DFT results

crystal & space group & case & method & remark & result \\
\hline
Ti at the coincidence interface of Cu(111) with O-terminated α-Al2O3(0001) & - & one solute atom per 0.72 nm², matched at 13:4 surface cells, rotated by 13.9°, Al2O3 strained by -4.2% and -4.2% & PBEsol & not checked against measurements; an idealized interface, with no sites tried inside the Al2O3; a lower, rearranged form isn't counted & lowest segregation energy, referenced to a substitutional site in bulk Cu (negative values favour segregation) -5.38 eV \\
amorphous In-Zn mixed oxide with a molar In-to-Zn ratio of 1:3 & - & O atom (of a hydroxyl; neighbours Zn at 2.07 Å (which has 4 O), Zn at 2.13 Å (4 O), Zn at 2.24 Å (4 O); H at 0.988 Å; 0.99 Å from the defect) at interstitial H (charge -1; as a hydroxyl; nearest metals Zn at 2.2 Å, Zn at 2.4 Å, Zn at 2.4 Å, Zn at 2.4 Å and Zn at 2.4 Å) & r²SCAN ΔSCF & a learned potential made the glass; it may ionize in a larger cell; metals trap two of the electrons, and in HSE06 such forms are almost never as stable as charge +1; without the cell's charged background, about 0.2 eV higher per unit of positive charge & O 1s core-level shift (CLS) from the mean O binding energy in the pristine film 1.00 eV \\
iridium (111) surface with adsorbed NH$_3$ & - & lateral cell area: 1.03 nm² & rev-vdW-DF2 & at best metastable in rev-vdW-DF2 & Φ(θ = 6.8 nm⁻²) 2.40 eV; mean atoms-in-molecules (Bader) net charge per adsorbate at 6.8 per square nanometre 0.04 e \\
P_Se in free-standing monolayer 1T-HfSe$_2$ & - & - & HSE06 & - & equilibrium charge state at midgap -1 e; highest thermodynamically stable charge state 1 e; q$_{min}$ (stable charge states) -1 e \\
amorphous SiOCN with 11% H (modelled as Si40O40N18C10H14) & - & reaction Si-C + H2O → Si-OH + H-C of one molecule with one Si-C bond, at one 1.98 Å bond picked for a low transition state and for a low product, with the attacked Si bonded to 2 O, 1 N and 1 C, and the leaving C to 2 H and 2 Si at angles of 97°, 109° and 140° to the bond, before the molecule comes & r²SCAN+rVV10 & the glass is a bond-switching model & q$_{Bader}$(attacked Si) 3.04 e; QTAIM charge of the leaving C atom -1.33 e \\
hexagonal osmium & P6$_3$/mmc, #194 & Pd solute atom at an Os lattice site near the I2 SF on (0001) & RPBE on r²SCAN geometries & not checked against measurements; the reference site may not be converged & segregation energy at the site closest to the fault plane (negative = bound) -0.488 eV \\
Si2N2O & Cmc21 & O on N's site next to a vacancy of Si, charge 0, spin 1/2, about C1 symmetry, nucleus: Si with 2 O at 1.66 to 1.78 Å and 3 N at 1.81 to 1.94 Å, part of the defect, 1.93 Å from the atom with the most spin & PBEsol on HSE06 geometries & - & net spin within the atom's Voronoi cell 0.001 electrons \\
amorphous Ga-Zn oxide (Ga:Zn = 1:2) & - & O atom (bonded to 4 Zn; 3.28 Å from the defect) at an O vacancy (charge 0; the missing O was bonded to 4 Zn; nearest metals Zn at 1.5 Å, Zn at 1.5 Å, Zn at 1.8 Å, Ga at 2.9 Å and Zn at 3.0 Å) & LAK on r²SCAN geometries & such values missed their lab check; a learned potential made the glass & oxygen-17 quadrupolar coupling C_Q 1.63 MHz \\
CNH$_2$(ads) → NH$_2$(ads) + C(ads) on Si-terminated CoSi$_2$(111) & - & - & harmonic transition-state theory on RPBE//rev-vdW-DF2 & the surface itself rearranges & log10(k$_{rev}$/s⁻¹) at 300 °C, per site at unit coverages 4.2 \\
ligand redistribution HfCl$_4$(g) + Si$_2$H$_6$(g) → HfHCl$_3$(g) + SiH$_3$SiH$_2$Cl(g) & - & - & r²SCAN-D4//ωB97X-D3(BJ) & not checked against measurements; the saddle lies below the separated products & enthalpy barrier at 298 K with respect to the free reactants on the singlet potential energy surface 110.9 kJ mol⁻¹ \\
SiH2Cl2 adsorbed on Co(0001), with a full layer of H in fcc hollows & - & coverage 1.19 per nm², intact & r²SCAN+rVV10 & - & surface distortion energy 0.00 eV; E$_{def}$(adsorbate) 0.00 eV; adsorbate-slab interaction energy, excluding deformation energies -0.36 eV; dispersion component of the adsorption energy from the nonlocal correlation functional -0.27 eV; change in zero-point vibrational energy on adsorption 0.01 eV; largest harmonic wavenumber of the adsorbed species 2276 1/cm \\
OH-terminated α-cristobalite SiO$_2$(101), 4.9 single SiOH/nm² & - & reaction O-H* + PO(OMe)3 → O-PO(OMe)2* + MeOH (first ligand exchange), lateral cell area of 1.63 nm² & r²SCAN+rVV10 & this method missed its lab check on barriers & activation energy with respect to the adsorbed reactant 1.90 eV; saddle-point energy relative to the separated reactants 0.73 eV; reverse barrier from the adsorbed products 1.82 eV \\
decomposition TiF$_3$* → TiF$_2$* + F* over Al-terminated γ-TiAl(110) & - & - & r²SCAN+rVV10//rev-vdW-DF2 & this method puts whole depositions too far uphill; the energy of spin polarization is rev-vdW-DF2's; the slab's lower magnetic state isn't used & reaction energy at infinite separation of the adsorbed species 0.57 eV \\
layered hexagonal (held flat) AlN with Hf on 8.33% of the cation sites and C on 8.33% of the anion sites & - & stress-free, one quasi-random Al44Hf4C4N44 cell & LDA & not checked against measurements & total energy difference with respect to the wurtzite phase 150.9 meV per formula unit \\
RuAl(110) with 4.0 F per nm² on its terrace & - & etch step *AlF + *F → AlF2(g) (the Al is an adatom, and takes F from the terrace), A = 1.00 nm² per surface cell & RPBE//r²SCAN+rVV10 & not checked against measurements; its electronic state is in doubt; r2SCAN+rVV10's magnetism here may be an artefact & surface reaction energy before product desorption -0.46 eV \\
reaction of adsorbed SiF with adsorbed H to give adsorbed HF and adsorbed Si on the Si-terminated (112) surface of tetragonal MoSi$_2$ & - & - & RPBE//rev-vdW-DF2 & the surface itself rearranges & E$_a$ relative to separately adsorbed reactants 2.00 eV \\
orthorhombic Ca$_2$Cu$_2$Ga & Immm, #71 & crystal structure from r²SCAN, cell edges a, b, c in order of increasing length & PBEsol & - & ballistic conductance per unit area across the (111) plane 0.561 ×10¹⁵ S/m² \\
amorphous Si$_3$N$_4$, surface groups: 4.3 NH$_2$/nm² + 4.3 NH/nm² & - & reaction N-H* + SiMe3Cl → N-SiMe3* + HCl (SiMe3Cl = chlorotrimethylsilane), slab cell with a surface area of 1.16 nm² & ωB97M-V//r²SCAN+rVV10 & not checked against measurements; its edge-sharing tetrahedra may be unusually reactive; one patch of a glass that a learned potential made; the adsorbed by-product has given its proton to another atom; the slab has a lower form & ΔE$_{rxn}$ (separated reactants → adsorbed products) -0.65 eV; desorption energy E$_{des}$ of the gas-phase product 0.69 eV \\
CH$_3$CHCHC(CH$_3$)O/Al$_3$Sc(111) with mixed Al/Sc termination & - & - & r²SCAN+rVV10//rev-vdW-DF2 & the same calculation in rev-vdW-DF2 missed its lab check on binding energies & harmonic Gibbs free energy of adsorption at 10 Pa and 200 °C -0.94 eV; harmonic Gibbs free energy of adsorption at 10 Pa and 300 °C -0.64 eV; harmonic Gibbs free energy of adsorption at 10 Pa and 400 °C -0.35 eV \\
bare Ru(0001) & - & reaction Ru(tmm)(CO)3 → Ru(tmm)(CO)2* + CO* (Ru(tmm)(CO)3 = tricarbonyl(trimethylenemethane)ruthenium) at a full inhibitor layer of hexanethiol (bound by HexSH → C6H13S* + ½ H2; 5.7 per nm²), less one molecule per cell,, 1.57 nm² cell & rev-vdW-DF2//r²SCAN+rVV10 & not checked against measurements; the inhibitors move aside, over an unknown barrier; the top may be a constrained point on the way into the layer & E$_{TS}$ − E(separated reactants) 0.95 eV; change in transition-state energy due to the inhibitor (inhibited − uninhibited, most favorable site on each) 4.28 eV \\
unsupported 4-cation-layer ZrO$_2$ (110) slab cleaved from the centrosymmetric orthorhombic Pbcn phase & - & indexing cell 5.0 Å × 5.6 Å × 5.2 Å, H$_2$O uptake of 3 per 39 Å² per side & one-shot HSE06 on r²SCAN+rVV10 orbitals and geometries & not checked against measurements; the Pbcn crystal isn't quite a minimum; it may have no barrier to the lower form; some molecules are loosely bound and turn easily; sensitive to the arrangement of H; only metastable & change in ionization potential relative to the bare film (from the bulk VBM, averaged over both surfaces) 0.72 eV \\
bare Mo(110) surface & - & MoCl5 adsorbed on a full inhibitor layer of 1-hexyne (bound by BuCCH → C6H9* + ½ H2; 5.9 per nm²), 1.54 nm² surface unit cell, gas-phase pressure of 10 Pa & transition-state theory on rev-vdW-DF2//r²SCAN+rVV10 & not checked against measurements; the adsorbed precursor is ionized, so this holds only at about one per cell; with estimated vibrations & log10(θ) at adsorption-desorption equilibrium for the intact molecule, 400 °C, reactions ignored -7.0 \\
monoclinic indium gallium zinc oxide & P2/m, #10 & N$_{O}$–Li$_{Zn}$ pair, ordered cation distribution, stable (not metastable) configuration for each charge state & DD-r²SCAN & the pair may not be bound; not checked against measurements & defect relaxation volume in charge state -2 at E$_F$ = E$_{VBM}$ -2.1 Å³; relaxation volume in charge state -2 with the Fermi level at the conduction band minimum -9.4 Å³; dΔE_f/dε for (001) in-plane biaxial strain (positive in tension), q = -2, ε$_F$ = 0 at the VBM -139 meV/%; strain coefficient of the formation energy for uniaxial stress along [100], tension positive, charge state q = -2, E$_F$ = VBM -19 meV/% \\
N_O defect in a-In-Ga-Zn-O with a cation ratio of In:Ga:Zn = 1:3:2 & - & in place of an O atom that had two Ga neighbors at 1.84 and 1.85 Å and one Zn neighbor at 1.99 Å & HSE06 & a learned potential made the glass; not checked against measurements, and a related check on crystals missed; a single hole may be bound too weakly; one site in one model & donor ionization energy (+1/0) 1.17 eV; E$_c$ − ε(0/-1) 0.95 eV; ε(+1/0) − E$_v$ 1.67 eV; acceptor ionization energy (0/-1) 1.88 eV \\
monoclinic HfO2 & P21/c & Sr on Hf's site & r²SCAN with HSE06 band edges & a charge may not be stable; the carriers may be the host's own; a further charge may be stable & maximum stable charge state, q$_{max}$ 2 e \\
reactant complex of the gas-phase ligand exchange Ir(MeCp)(cod) + AlH3 → IrH(cod) + AlH2(MeCp) & - & singlet; cod: 1,5-cyclooctadiene & r²SCAN-D4//ωB97X-D3(BJ) & not checked against measurements & H$_{rel}$ (298 K, separated reactants as zero) -66.8 kJ mol⁻¹ \\
cubic nickel monoaluminide & Pm$\bar{3}$m, #221 & decohesion between adjacent (100) planes & r2SCAN & this method missed its lab check; r2SCAN probably overstates the clean faces' magnetism; leaves out plastic flow and lattice trapping & minimum Griffith mode-I fracture toughness over crack-front directions 1.03 MPa m^0.5; highest mode-I Griffith critical stress intensity K$_G$ among all crack-front directions 1.08 MPa m^0.5 \\
Cl-covered Ge(111) & - & reaction GeH4(g) + Cl* → H* + GeH3Cl(g) (exchange with a surface group; the two bonds swap partners) at a surface Ge atom, 1.25 nm² cell & transition-state theory on r²SCAN+rVV10 & not checked against measurements & lg(r/s⁻¹) per free surface site, gas → TS, 1 Torr, 300 °C -12.4; lg(r/s⁻¹) per free surface site, gas → TS, 1 Torr, 400 °C -10.2; lg(r/s⁻¹) per free surface site, gas → TS, 1 Torr, 500 °C -8.5 \\
one K atom on free-standing pristine monolayer 1H-MoTe2 & - & - & r²SCAN+rVV10 & this method missed its lab check & binding energy at the most stable site, relative to the free atom (positive = bound) 1.51 eV; transition-state energy relative to the isolated atom, for passage through the sheet 3.99 eV; relative energy of the deepest site (zero: K atom in its bulk) -0.59 eV; relative energy of the pass-through transition state (zero: K atom in its bulk) 4.91 eV \\
InGaZnO$_4$:W (R3m, 11.1% substitution on the Zn site, [W] = 1.4×10²¹ cm⁻³) & - & Ga/Zn layer-ordered crystal, periodic neutral dopants on C$_s$ sites, pristine r2SCAN cell, no SOC & r2SCAN & not checked against measurements & mean energy of the lowest majority-spin W d level in the conduction band (above the valence band edge) 2.43 eV; bottom of the lowest majority-spin W d level in the conduction band (above the valence band edge) 2.40 eV; top of the lowest majority-spin W d level in the conduction band (above the valence band edge) 2.46 eV; occupation of the lowest majority-spin W d state in the CB 100 %; share on W of the lowest majority-spin W d level in the conduction band 71 % \\
clean Si(001)-2×1 & - & reaction SnCl2(g) → SnCl2* (addition to dangling bonds; the Sn atom bridges the two sites) at neighbouring atoms of two dimers in one row (bare Si and bare Si), 2.36 nm² cell & rev-vdW-DF2//r²SCAN+rVV10 & not checked against measurements; other bonds change too & reaction energy ΔE$_r$ with respect to the isolated reactants -2.06 eV \\
Ti5Si3 & P63/mcm & Ru on Si's site & optB86b-vdW on r²SCAN geometries & not checked against measurements & solution energy of Ru relative to bulk Ru and bulk Si 1.75 eV \\